bare W(110), MoCl5 adsorbed on a full inhibitor layer of butyltrihydroxysilane (bound by Si(nBu)(OH)3 → SiC4H11O3* + ½ H2; 5.4 per nm²), 1.48 nm² cell | transition-state theory on r2SCAN+rVV10 (remark: not checked against measurements; each molecule is taken to wait as the bound ion; the adsorbed precursor is ionized, so this holds only at about one per cell; with estimated vibrations) | Arrhenius Ea for molecular desorption at 400 °C: 1.72 eV | log10(A_des / s⁻¹) for molecular desorption at 400 °C: 16.8 | base-10 logarithm of the rate constant for desorption of the intact molecule in s⁻¹ at 250 °C: 0.2 | base-10 logarithm of the rate constant for desorption of the intact molecule in s⁻¹ at 400 °C: 3.9 | base-10 logarithm of the rate constant for desorption of the intact molecule in s⁻¹ at 550 °C: 6.3
a-HfO2 with a surface OH coverage of 6.7 per nm², bis(cyclopentadienyl)dimethylhafnium adsorbed on a full inhibitor layer of acetic acid (bound by AcOH + OH* → C2H3O2* + H2O; 6.7 per nm²), surface cell area 1.19 nm² | transition-state theory on r2SCAN+rVV10 (remark: not checked against measurements; one patch of a glass that a learned potential made; with estimated vibrations) | Arrhenius Ea for molecular desorption at 250 °C: 0.70 eV | log10(A_des / s⁻¹) for molecular desorption at 250 °C: 17.8 | base-10 logarithm of the rate constant for desorption of the intact molecule in s⁻¹ at 150 °C: 9.4 | base-10 logarithm of the rate constant for desorption of the intact molecule in s⁻¹ at 250 °C: 11.0 | base-10 logarithm of the rate constant for desorption of the intact molecule in s⁻¹ at 350 °C: 12.1